According to HSE06 hybrid DFT, a near-interface V_As at the cation-terminated In₀.₅Ga₀.₅As(001)/Al₂O₃ interface (4.8 Å into the In0.5Ga0.5As from interface 2, the lower cation-terminated (001) face of In0.5Ga0.5As against Al2O3, at a site bonded to 2 Ga + 2 In) (remark: one site in one model; a metastable level; this method missed its lab check) has a transition level above valence band of In0.5Ga0.5As (+3/+2) of 0.15 eV, a transition level below conduction band of In0.5Ga0.5As (+3/+2) of 0.37 eV, a transition level above valence band of amorphous Al2O3 (+3/+2) of 2.06 eV, a transition level below conduction band of amorphous Al2O3 (+3/+2) of 3.38 eV, a transition level above valence band of In0.5Ga0.5As (0/-1) of 0.52 eV and a transition level below conduction band of In0.5Ga0.5As (0/-1) of 0.00 eV.